Task: estimate the DFT-LDA result for orthorhombic MgGa2GeN4 (Pmm2) (remark: doubtful: it includes the strain energy of another functional's geometry).
Answer: formation energy -0.70 eV per atom

Q: What does DFT (PBEsol) give for cubic Ba2LuRuO6 (Fm-3m) (starting from the Fm-3m structure)?
A: The formation energy is -2.59 eV per atom.

Q: What does rSCAN give for tetragonal FePdMn2N (P4/mmm) (remark: doubtful)?
A: The formation energy is -0.39 eV per atom.

Task: estimate the DFT (PBEsol) result for hexagonal SrNiPdSi (P-6m2).
Answer: formation energy -0.59 eV per atom

Q: What does SevenNet-l3i5 (machine-learned potential) give for MoZrSeTe3 (P3m1) (remark: doubtful: it includes the strain energy of another functional's geometry)?
A: The formation energy is -0.65 eV per atom.

Q: What does mBEEF give for C4H6N2Te3 (P21/c) (remark: doubtful: it includes the strain energy of another functional's geometry)?
A: The formation energy is 0.18 eV per atom.

Q: What does r2SCAN meta-GGA give for Ba2TaNbO6 (P4/mmm)?
A: The formation energy is -3.18 eV per atom.

Task: estimate the DFT (PBEsol) result for hexagonal Hf3Zr3GaBi2 (P-62m).
Answer: formation energy -0.45 eV per atom

Q: What does DFT (PBEsol) give for tetragonal MgCd2S2Se (I4mm)?
A: The formation energy is -0.79 eV per atom.

Q: What does vdW-DF-cx give for tetragonal CrInAl2 (I4/mmm) (remark: doubtful: it includes the strain energy of another functional's geometry)?
A: The formation energy is 0.10 eV per atom.

Task: estimate the PET-OMat-S (machine-learned potential) result for orthorhombic Mg2HgZnSeTe3 (Amm2).
Answer: formation energy -0.66 eV per atom

Task: estimate the DFT (PBEsol) result for orthorhombic MnAu2Al (Pmmm).
Answer: formation energy -0.21 eV per atom

Task: estimate the r2SCAN meta-GGA result for PdWS2Se2 (C2/m) (remark: doubtful: it includes the strain energy of another functional's geometry).
Answer: formation energy -0.33 eV per atom

Task: estimate the WC result for InScTl2Se4 (P2/m) (remark: doubtful: it includes the strain energy of another functional's geometry).
Answer: formation energy -0.84 eV per atom

Q: What does r2SCAN meta-GGA give for hexagonal WVS2Se2 (P-6m2) (remark: doubtful: it includes the strain energy of another functional's geometry)?
A: The formation energy is -0.82 eV per atom.

Q: What does DFT (PBEsol) give for tetragonal La2Rh4PdAs3 (P-4m2)?
A: The formation energy is -0.87 eV per atom.